Simulation summary

Crystal  Symmetry  Method  Net magnetic moment [μB per atom]
Cs2CuFeH6  P-3m1, #164  DFT-r2SCAN  0.00